DFT (r2SCAN) gives Ag1 Tm1 Zn1 (Pnma, orthorhombic) a formation energy of -0.35 eV/atom.

DFT-PBE predicts that Al2 Cu1 Li2 (I4₁/amd, tetragonal) has a density of 2.70 g/cm³, an energy above competing phases of 113 meV/atom, a cohesive energy of 2.81 eV/atom and a states at Fermi level of 0.39 per eV per atom.

DFT (r2SCAN) gives B4 Ir1 Ru1 (Pmm2, orthorhombic) a density of 10.10 g/cm³, an energy above competing phases of 38 meV/atom, a cohesive energy of 6.57 eV/atom and a states at Fermi level of 0.38 per eV per atom.

DFT (r2SCAN) predicts that Ca1 Hg1 O2 (R3̄m, rhombohedral) has a formation energy of -1.92 eV/atom.

r2SCAN+rVV10 gives phospham (R3, rhombohedral) a formation energy of -0.51 eV/atom.

anisotropic Eliashberg theory in PBEsol gives Bi1 Sb1 Th1 (P4/nmm, tetragonal) a superconducting temperature by anisotropic Eliashberg theory of 0.0 K.

G₀W₀@r2SCAN (with r2SCAN's spin-orbit coupling added) predicts that tantalum oxyphosphate (Cc, monoclinic) has a calculated least direct gap by G0W0 with spin-orbit coupling of 6.07 eV and a calculated excess of the least direct gap over the band gap by G0W0 with spin-orbit coupling of 0.02 eV.

hybrid DFT (HSE06) predicts that B2 F4 H4 Na2 (P3m1, trigonal) has a calculated least direct gap of 7.71 eV.